Calculated properties

Ni1 O2 V1 (space group P2₁/m) by r2SCAN => bulk modulus 164 GPa
TlLuO2 (space group R-3m) by r2SCAN => bulk modulus 101 GPa
B2 Be2 O5 (space group Imm2) by r2SCAN => bulk modulus 192 GPa
Ti3W4Si4N13 (space group P-3m1) by r2SCAN => bulk modulus 121 GPa
O6 Pd2 Ti1 (space group C2/m) by r2SCAN => bulk modulus 121 GPa
Y3Au3Bi4 (space group R3m) by r2SCAN+rVV10 => bulk modulus 50 GPa
Tc1 Te1 V1 (space group F-43m) by r2SCAN+rVV10 => bulk modulus 174 GPa
MnFeAl2 (space group I4/mmm) by r2SCAN => bulk modulus 119 GPa
Mo7 Si1 (space group Pm-3) by r2SCAN => bulk modulus 261 GPa
Co4 Fe3 Si1 (space group Im-3m) by r2SCAN => bulk modulus 210 GPa
FeRu5B12 (space group P-62m) by PBEsol => bulk modulus 312 GPa
Ag1 Fe1 O6 Pt2 (space group C2/m) by r2SCAN+U => bulk modulus 53 GPa
Ge1 Sb1 Ta1 (space group P4/nmm) by PBEsol => bulk modulus 141 GPa
anatase TiO₂ by r2SCAN+U => bulk modulus 198 GPa [experiment: bulk modulus 183 GPa (anatase)]
Ba1 C6 Te1 (space group R3c) by r2SCAN => bulk modulus 32 GPa
stannite Ag2ZnSiSe4 (space group I-42m) by r2SCAN => bulk modulus 58 GPa
Al1 As1 Cd1 Se1 (space group P3m1) by r2SCAN => bulk modulus 62 GPa
B1 Mg1 Pd3 (space group Pnma) by r2SCAN => bulk modulus 149 GPa
Ge1 Sr2 (space group Fm-3m) by r2SCAN => bulk modulus 30 GPa
CaCo2O4 (space group P2/m) by r2SCAN+rVV10 => bulk modulus 169 GPa
S4 Sn1 Ti1 (space group P-3m1) by r2SCAN+rVV10 => bulk modulus 39 GPa
S6 Ta2 Zr1 (space group C2/m) by r2SCAN+rVV10 => bulk modulus 46 GPa
As1 Ge1 O6 Y1 (space group P-31c) by r2SCAN => bulk modulus 182 GPa
Pt3 Zr5 (space group P6₃/mcm) by r2SCAN => bulk modulus 154 GPa